According to PBEsol on r2SCAN+rVV10 geometries, an isolated slab with 8 metal-atom layers built from bulk ferroelectric Pca21 Hf0.5Zr0.5O2 in the (101) orientation (spontaneous polarization along c, Hf/Zr/Hf/Zr plane sequence, top and bottom surfaces each with 3 H2O added per 37 Å²) (remark: not checked against measurements; it may have no barrier to the lower form; sensitive to the arrangement of H; only metastable) has a vacuum level step across the film (positive-polarization side minus negative-polarization side) of -2.37 eV.
At the r2SCAN on r2SCAN+rVV10 geometries level, an isolated slab with 8 metal-atom layers built from bulk ferroelectric Pca21 ZrO2 in the (011) orientation (polarization along c, fluorine substituted for oxygen 2:1 on both surfaces, 3 O replaced per surface per 38 Å² cell) (remark: not checked against measurements) shows a vacuum level step across the film (positive-polarization side minus negative-polarization side) of -0.36 eV.